First-principles data

LiSr15(O2)16 (space group C2) by r2SCAN0 → density 4.65 g/cm³, energy above competing phases 30 meV/atom
Zn9Ir15Co8 (space group P3m1) by r2SCAN → shear modulus 118 GPa, Young's modulus 304 GPa